Simulation summary

Calculations on Si_Te in 2H-molybdenum ditelluride in P63/mmc, hexagonal with r2SCAN+rVV10 with HSE06 band edges (remark: a lower state may be missing; such peaks were too low in GaN) yield a PL band maximum ħω_max for radiative capture of a VBM hole in charge state -1 of 0.63 eV.
With r2SCAN with HSE06 band edges, we obtain for Fe_Mg in tetragonal magnesium fluoride (remark: such peaks were too low in GaN; this method missed its lab check on levels) a luminescence band maximum for radiative capture of an electron by the defect with charge +1 of 3.38 eV.
Calculations on Se on O's site in rutile TiO2 in P42/mnm with r2SCAN with HSE06 band edges (remark: such peaks were too low in GaN) yield a luminescence band maximum for radiative capture of an electron by the defect with charge +5 of 0.95 eV.
Calculations on vanadium at the In position in bixbyite indium oxide (substitutional on Wyckoff letter d (multiplicity 24), surrounded by 6 oxygen atoms averaging 2.19 Å away) with r2SCAN with HSE06 band edges + a polaron self-interaction correction (remark: such peaks were too low in GaN; this method missed its lab check on levels) yield a PL band maximum ħω_max for radiative capture of a VBM hole in charge state +1 of 1.02 eV.
Calculations on Cr_La in A-type lanthanum oxide with r2SCAN with HSE06 band edges (remark: a charge may not be stable; such peaks were too low in GaN; this method missed its lab check on levels) yield a PL band maximum ħω_max for radiative capture of a VBM hole in charge state 0 of 1.77 eV.
Calculations on P_i in ordered Hf0.5Zr0.5O2 in Cmmm, orthorhombic with r2SCAN with HSE06 band edges (remark: a lower state may be missing; a charge may not be stable; such peaks were too low in GaN) yield a PL band maximum ħω_max for radiative capture of a VBM hole in charge state -4 of 3.94 eV.
Calculations on Au_Ga in hexagonal gallium nitride with r2SCAN with HSE06 band edges (remark: such peaks were too low in GaN) yield a PL band maximum ħω_max for radiative capture of a VBM hole in charge state -1 of 1.31 eV.
With r2SCAN with HSE06 band edges, we obtain for Ni_Al in ordered Ga0.125Al0.875N in Cm, monoclinic (atomically ordered alloy, substitution at the 2a Wyckoff site, 4 neighbouring N atoms, average site–N distance 1.90 Å) (remark: such peaks were too low in GaN; this method missed its lab check on levels) a luminescence band maximum for radiative capture of an electron by the defect with charge 0 of 2.09 eV.
With r2SCAN with HSE06 band edges, we obtain for Ru_i in zincblende gallium phosphide in F-43m, cubic (remark: a lower state may be missing; such peaks were too low in GaN) a luminescence band maximum for radiative capture of an electron by the defect with charge +1 of 1.13 eV.
Calculations on Zn_Cu in cuprous oxide in Pn-3m, cubic with r2SCAN with HSE06 band edges (remark: such peaks were too low in GaN; this method missed its lab check on levels) yield a PL band maximum ħω_max for radiative capture of a VBM hole in charge state 0 of 1.21 eV.
With r2SCAN with HSE06 band edges, we obtain for Au_Zn in indium gallium zinc oxide in R3m, rhombohedral (remark: such peaks were too low in GaN; this method missed its lab check on levels) a PL band maximum ħω_max for radiative capture of a VBM hole in charge state 0 of 1.07 eV.
Calculations on Nb_Si in sinoite (disilicon dinitride oxide) with r2SCAN with HSE06 band edges (remark: such peaks were too low in GaN; this method missed its lab check on levels) yield a PL band maximum ħω_max for radiative capture of a VBM hole in charge state 0 of 2.31 eV.